When the gas-phase dissociative electron attachment e⁻ + HfCp(OMe)3 → Hf(OMe)3 + Cp⁻ is calculated with B2GP-PLYP-D3(BJ)//ωB97X-D3(BJ) (remark: not checked against measurements), the thermodynamic energy threshold E_thr at 0 K is 2.45 eV.
We ran CCSD(T)//ωB97X-D3(BJ) on gaseous RuMe (name: methylruthenium) (remark: not checked against measurements; a ground state's spin is unsure) and found that its adiabatic IP is 7.42 eV.
We ran PBE0-D3(BJ) on the gas-phase reaction BH2I → BH2 + I (remark: not checked against measurements) and found that its bond dissociation enthalpy (BDE) at 298 K is 359.5 kJ/mol and its ΔS_rxn at 298 K and 1 bar is 121 J/(mol K).
We ran harmonic transition-state theory on optB88-vdW//rev-vdW-DF2 on the reaction chain-C6* → 2 CCC* on Co/Si-terminated CoSi(100) (chain-C6: a chain of bare carbon atoms) (remark: the same calculation in rev-vdW-DF2 missed its lab check on barriers; the barrier may be far too high, as the path may not begin at the reactant's lowest pose) and found that its log10 k_fwd (s⁻¹) at 200 °C is -7.3, its log10 k_fwd (s⁻¹) at 300 °C is -3.9, its log10 k_fwd (s⁻¹) at 400 °C is -1.5 and its log10 of the reverse rate constant in s⁻¹ at 300 °C, per site at unit coverages is 1.0.
When L10 CuAu [P4/mmm] is calculated with r2SCAN + SOC (remark: not checked against measurements; the lattice has imaginary phonons at 295 K in one or more functionals), the resistivity–mean free path product for transport along a, constant-λ approximation is 8.01 ×10⁻¹⁶ Ω m², the (ρ₀λ)_c, constant mean free path is 8.88 ×10⁻¹⁶ Ω m² and the direction-averaged ρ₀λ product (constant mean free path approximation) is 8.28 ×10⁻¹⁶ Ω m².
We ran harmonic transition-state theory on r2SCAN+rVV10//rev-vdW-DF2 on the W(CH2)_ads → W_ads + CH2_ads step on Si-terminated WSi2(112) with the tetragonal structure (remark: the same calculation in rev-vdW-DF2 missed its lab check on barriers) and found that its log10 k_fwd (s⁻¹) at 200 °C is -2.8, its log10 k_fwd (s⁻¹) at 300 °C is -0.1 and its log10 k_fwd (s⁻¹) at 400 °C is 1.9.
When F–Si bond cleavage in adsorbed SiF on W(110), leaving F* and Si* is calculated with harmonic transition-state theory on r2SCAN+rVV10//rev-vdW-DF2 (remark: the same calculation in rev-vdW-DF2 missed its lab check on barriers), the log10 k_fwd (s⁻¹) at 200 °C is 0.9, the log10 k_fwd (s⁻¹) at 300 °C is 2.9, the log10 k_fwd (s⁻¹) at 400 °C is 4.4 and the log10 of the reverse rate constant in s⁻¹ at 300 °C, per site at unit coverages is 5.5.
We ran harmonic transition-state theory on r2SCAN+rVV10//rev-vdW-DF2 on AlCl* and N(CH3)2* formation from Al(N(CH3)2)Cl* on the Al3Sc(111) surface terminated by aluminum and scandium (remark: the same calculation in rev-vdW-DF2 missed its lab check on barriers) and found that its log10 k_fwd (s⁻¹) at 200 °C is 5.8, its log10 k_fwd (s⁻¹) at 300 °C is 7.1, its log10 k_fwd (s⁻¹) at 400 °C is 8.1 and its log10 of the reverse rate constant in s⁻¹ at 300 °C, per site at unit coverages is 9.5.
When the etch step (*O)SiCl3 + HCl(g) + H2O(g) → *OH + H2O(g) + SiCl4(g) (HCl breaking the last Si-O back bond, with H2O as the proton's relay; once the site has reacted with 1 HCl) on α-quartz SiO2(0001) slab at a geminal hydroxyl coverage of 9.7 OH/nm² (1.44 nm² slab model) is calculated with transition-state theory on r2SCAN+rVV10 (remark: this method missed its lab check on barriers; a lower adsorbed state, with the proton already passed, may exist), the base-10 logarithm of the first-order rate constant in s⁻¹ for reaction of the adsorbed reactant at 25 °C is -6.8, the base-10 logarithm of the first-order rate constant in s⁻¹ for reaction of the adsorbed reactant at 250 °C is 1.5 and the base-10 logarithm of the first-order rate constant in s⁻¹ for reaction of the adsorbed reactant at 600 °C is 5.9.
When gaseous MoCp2Br⁻ (singlet, anion of: bromobis(cyclopentadienyl)molybdenum) is calculated with ωB97M-V//ωB97X-D3(BJ), the triplet energy relative to the singlet (without ZPE) is 0.29 eV.
We ran HSE06 (relaxed in HSE06) on N_O in amorphous In-Ga-Zn-O (In:Ga:Zn = 1:4:1) (averaged over sites) (remark: a learned potential made the glass; not checked against measurements, and a related check on crystals missed; the RPA puts such levels lower in energy) and found that its E_c − ε(+/−) is 1.10 eV.
When the reaction O-H* + Zr(NEtMe)4 → O-Zr(NEtMe)3* + HNEtMe (first ligand exchange) on hydroxylated monoclinic ZrO2(-111), with 4.5 bridging OH per nm² (1.33 nm² cell) is calculated with ωB97M-V//r2SCAN+rVV10 (remark: r2SCAN+rVV10 missed its lab check on barriers), the energetic span of the reaction path, desorption included (largest rise from any state to a later one) is 0.72 eV.
When the aqueous conversion of [Cu(C3H6NO2)(H2O)4]⁺ (octahedral, doublet, ligand bound by 1 amine N and 1 carboxyl O) to [Cu(C3H6NO2)(H2O)2]⁺ (square planar, doublet, ligand bound by 1 amine N and 1 carboxyl O) (balanced by liquid water; ligand, in any protonation state: β-alaninate) is calculated with ωB97M-V/SMD//B3LYP-D4 with no outer waters (remark: not checked against measurements), the standard Gibbs energy change at 25 °C is 12.7 kJ/mol.
We ran PBEsol on r2SCAN geometries on Ru migration by the vacancy mechanism in MoN [Pnma] (on Mo's site, paired with a vacancy of Mo, axes b < c < a) (remark: not checked against measurements; the perfect host can distort, which makes this less sure) and found that its solute–vacancy binding enthalpy at 0 K (positive when the pair is bound) is 0.26 eV.
We ran r2SCAN-D4//ωB97X-D3(BJ) on the reactant complex of the gas-phase abstraction MoH2Cp2 + Cl → MoHCp2 + HCl (doublet state) (remark: not checked against measurements) and found that its ΔH(298 K) relative to separated reactants is -167.6 kJ/mol.
When a pair of neutral Al and Ca atoms in vacuum (best candidate found for the electronic ground state) is calculated with scalar-relativistic r2SCAN, the HOMO level at 0.15 Å separation is -3.71 eV, the HOMO level at 0.2 Å separation is -2.60 eV, the HOMO level at 0.25 Å separation is -2.39 eV, the HOMO level at 0.3 Å separation is -2.30 eV, the HOMO level at 0.35 Å separation is -2.11 eV and the HOMO level at 0.4 Å separation is -5.33 eV.
We ran GGA-PBEsol on substitutional Zr on the Rh site at the 1/2⟨110⟩ edge dislocation in Rh [Fm-3m] (b = 1/2⟨110⟩, ξ ∥ ⟨112⟩, (111) glide plane, defect repeated periodically every 9.3 Å along the line) and found that its bulk value of the shortest Zr bond length is 2.7 Å and its net charge on the zirconium atom from Löwdin population analysis, in the bulk is 0.13 e.
When an O atom (neighbours Zn at 2.02 Å (which has 4 O), In at 2.06 Å (4 O), In at 2.22 Å (6 O), Zn at 2.22 Å (5 O); 2.63 Å from the defect) at an O vacancy holding two H (charge 0; as two H on metals; the missing O was bonded to 1 In and 3 Zn; nearest metals Zn at 1.9 Å, Zn at 2.1 Å, In at 2.1 Å, Zn at 2.8 Å and Zn at 3.3 Å) in amorphous In-Ga-Zn oxide (In:Ga:Zn = 3:1:1) is calculated with HSE06 ΔSCF on r2SCAN geometries (remark: not checked against measurements; a learned potential made the glass), the oxygen 1s core-level binding energy minus its mean value in the film without defects is -0.01 eV.
We ran r2SCAN with HSE06 band edges on Al on Pb's site in tetragonal PbTiO3 [P4mm] (with the pure elements as reservoirs) (remark: not checked against measurements) and found that its formation energy for E_F in the middle of the band gap is -2.60 eV and its favoured charge state with the Fermi energy at the middle of the band gap is 1 e.
We ran ωB97X-D3(BJ) on gaseous Al(SiMe3)Cl2⁺ (doublet, cation of: dichloro(trimethylsilyl)aluminium) and found that its d(Al–Si) is 2.507 Å, its distance from central Al to ligand Cl is 2.044 Å, its ∠Cl–Al–Cl is 135 degrees, its θ_min(Cl–Al–Si) is 112 degrees and its maximum Cl-Al-Si angle is 113 degrees.
We ran ωB97X-D3(BJ) on gaseous ZnCl(OiPr)⁻ (doublet, anion of: chloro(isopropoxo)zinc) and found that its net Hirshfeld charge on the Zn atom is 0.06 e, its net Hirshfeld charge on the Cl atom is -0.50 e, its Hirshfeld charge on the isopropoxide ligand is -0.56 e, its Hirshfeld N_α − N_β for the Zn atom is 0.84, its Hirshfeld N_α − N_β for the Cl atom is 0.09 and its Hirshfeld spin population summed over the atoms of the isopropoxido ligand is 0.07.
When the gas-phase dissociative ionization e⁻ + ZnMeBr → ZnBr⁺ + CH3 + 2 e⁻ is calculated with CCSD(T)//ωB97X-D3(BJ) (remark: not checked against measurements), the thermodynamic energy threshold E_thr at 0 K is 11.88 eV.
When the gas-phase ion-pair formation e⁻ + SiCl3(dmae) → SiCl3⁻ + dmae⁺ (rearranged) + e⁻ (dmae: 2-dimethylaminoethoxo) is calculated with r2SCAN-D4//ωB97X-D3(BJ) (remark: not checked against measurements), the thermodynamic energy threshold E_thr at 0 K is 7.05 eV.
When the gas-phase silylation SiH(N(CH3)2)3 + SiH4 → CH3N(CH3)SiH(SiH3)N(CH3)CH3 + HN(CH3)2 is calculated with transition-state theory with Eckart tunneling on PBE0-D3(BJ)//ωB97X-D3(BJ) (remark: not checked against measurements), the log10 k at 100 °C (high-pressure limit, k in cm³ molecule⁻¹ s⁻¹) is -37.2, the log10 k at 200 °C (high-pressure limit, k in cm³ molecule⁻¹ s⁻¹) is -32.1, the log10 k at 300 °C (high-pressure limit, k in cm³ molecule⁻¹ s⁻¹) is -28.8 and the log10 k at 400 °C (high-pressure limit, k in cm³ molecule⁻¹ s⁻¹) is -26.4.
We ran RPBE//r2SCAN+rVV10 on the etch step CH3Cl(g) → CH3 (on 1 O) + Cl (on 1 Ti) (CH3Cl breaking its C-Cl bond) on bare (001) face of tetragonal-phase SrTiO3, terminated by a TiO2 plane (A = 1.21 nm² per surface cell) (remark: not checked against measurements) and found that its E_ads before reaction (negative = bound) is -0.01 eV and its reaction energy ΔE_r from the isolated reactants to the product is -0.62 eV.
We ran RPBE ΔSCF on r2SCAN+rVV10 geometries on a C atom (in C11H22HfN3; bonded to 2 C and Hf, and to Al and Ru of the surface) of reacted HfCp(NMe2)3 (split into C11H22HfN3 (on Al and Ru) and H (on Ru)) on clean (110)-oriented RuAl surface (surface concentration Γ = 1.00 nm⁻²) (remark: not checked against measurements; other products may be lower) and found that its core-level C 1s binding-energy shift (relative to C bonded to H, 2 C and Hf in gaseous HfCp(NMe2)3, after adding the adsorbate-free surface's work function) is -1.50 eV.
We ran CCSD(T)//PBE0-D3(BJ) on the gas-phase reaction Hf(iPr)(OMe)3 → HfH(OMe)3 + propene (remark: not checked against measurements) and found that its enthalpy change of the reaction at 298 K is 97.9 kJ/mol.
We ran r2SCAN + dilute-defect thermodynamics on interstitial Si in NbSi2 [P6222] (remark: not checked against measurements) and found that its effective E_f of the defect in stoichiometric material at low T is 3.18 eV.
We ran one-shot HSE06 on r2SCAN+rVV10 orbitals and geometries on a free-standing (101) film of 8 cation layers cut from polar orthorhombic (Pca21) Hf0.5Zr0.5O2 (polar axis c, Hf and Zr in alternate planes, with 3 H2O taken up on each face per 37 Å² cell) (remark: not checked against measurements; it may have no barrier to the lower form; sensitive to the arrangement of H; only metastable) and found that its ionisation potential shift relative to the clean slab (measured from the bulk valence band maximum, averaged over the two faces) is -0.63 eV.
We ran r2SCAN+rVV10 on HNMe2 adsorbed on bare cubic TaN(100), distorted (coverage 0.65 per nm², intact) (remark: the thin slab distorts; the surface is metastable, as it has a lower form) and found that its adsorbate charge state from Bader charge analysis (net charge, electron gain negative) is 0.02 e and its work function change upon adsorption is -0.52 eV.
We ran r2SCAN with HSE06 band edges on W on Hf's site in monoclinic HfO2 [P21/c] and found that its ZPL position for electron capture by a center of charge +2 is 2.92 eV, its relaxation energy for electron capture in charge state +2 is 0.81 eV, its average phonon energy for electron capture in charge state +2 is 82 meV, its lower-bound Huang-Rhys factor for capture of an electron by the defect with charge +2 is 9.8, its classical ΔE_b for nonradiative electron capture at charge +2 is 1.38 eV and its emission bandwidth at 300 K for electron capture by a center of charge +2 is 0.63 eV.
We ran r2SCAN+rVV10 on (1,3-cyclohexadiene)(p-cymene)ruthenium adsorbed on a full inhibitor layer of butanethiol (bound by BuSH → C4H9S* + ½ H2; 5.7 per nm²) on Ru (0001), bare (slab cell with a surface area of 1.57 nm²) (remark: not checked against measurements) and found that its energy of molecular adsorption, with negative values meaning bound is -0.67 eV.